Simulation summary

compound & space group & system & method & remark & electron effective mass m* [m_0] \\
\hline
In$_{4}$Se$_{3}$S & P3m1 & - & LDA & - & 0.07 \\
CuSbF$_{2}$Cl$_{2}$ & Pmn2$_{1}$ & - & PBE+D3(BJ) & - & 0.65 \\
ScTaO4 & P-4m2 & at 2.5 GPa & PBE & doubtful & 0.67 \\
Al$_{2}$TeSe & R3m & - & PBE+D3(BJ) & doubtful & 0.39 \\